Computed values

At the rev-vdW-DF2//r2SCAN+rVV10 level, the etch step (*N)2(*NH)Ge(NH2) + HF(g) → (*N)2(*NH)GeF + NH3(g) (HF replacing NH2; Ge in place of the reacting Si atom) on NH2/NH-terminated β-Si3N4(0001) (6.0 NH2/nm², 6.0 NH/nm²) (1.50 nm² cell) (remark: r2SCAN+rVV10 missed its lab check on barriers; a higher saddle may lie on the way; the saddle covers only a later part of the step) shows an energy barrier from the adsorbed reactants to the transition state of 0.95 eV and a barrier height relative to the separated reactants of 0.19 eV.
According to scalar-relativistic ωB97M-V, an isolated system of one neutral hafnium atom and one neutral bismuth atom (lowest electronic state found, relative to the separate atoms) (remark: not checked against measurements; lacks spin-orbit coupling, which matters here) has a pair potential V(r) at r = 1.2 Å of 148.6 eV, a pair potential V(r) at r = 1.3 Å of 99.10 eV, a pair potential V(r) at r = 1.4 Å of 66.61 eV, a pair potential V(r) at r = 1.5 Å of 44.56 eV, a pair potential V(r) at r = 1.6 Å of 29.76 eV and a pair potential V(r) at r = 1.8 Å of 12.41 eV.
According to a collision-limit estimate on ωB97M-V//PBE0-D3(BJ), the gas-phase reaction SeCl(NiPr2) → SeCl + NiPr2 (remark: not checked against measurements) has a maximum possible log10 k∞ at 200 °C, k∞ in s⁻¹ of -5.7, a maximum possible log10 k∞ at 300 °C, k∞ in s⁻¹ of -1.4 and a maximum possible log10 k∞ at 400 °C, k∞ in s⁻¹ of 1.6.
At the r2SCAN+rVV10 level, the band of the antisymmetric deformation of SiH3 bonded to Ge (2 modes per cell) at the reacting site after the step SiH3CH3(g) → SiH3* + CH3* (at neighbouring atoms of two dimers in one row (bare Ge and bare Ge)) on otherwise H-terminated Si(001)-2×1 (2.4 nm² cell) (remark: the product may have lower forms) shows a position of the band's lowest-lying mode in the harmonic approximation of 938 cm^-1 and a harmonic wavenumber of the highest mode in the band of 945 cm^-1.